Simulation summary

- Au₂SbTe (112̄0) in R3̄m, #166, 6.1 Å thick film: DFT (PBEsol) electron work function 4.47 eV
- ordered YSc₀.₅Ga₀.₅N₂ (010) in C2/m, #12, 4.9 Å thick film: HSE06 hybrid DFT (remark: doubtful: the run may have ended in a false, metastable or unconverged electronic or spin state) electron work function 3.74 eV
- InSn3 in P-6m2, (11-20) surface, 9.9 Å film: DFT (PBEsol) electron work function 4.04 eV
- MnNi3Ga2 in P-3m1, (10-10) surface, 10.5 Å film: HSE06 hybrid DFT (remark: doubtful) electron work function 4.58 eV